Computed values

With DFT (LDA), we obtain for a (110) slab of zinc-blende cadmium(II) sulfide (slab thickness = 8.3 Å) (remark: doubtful: it includes the strain energy of another functional's geometry) a surface energy of 0.5 J/m².
Calculations on a (111) slab of antifluorite disodium sulfide (slab thickness = 11.3 Å) with MACE-MPA-0 (machine-learned potential) yield a surface energy of 0.3 J/m².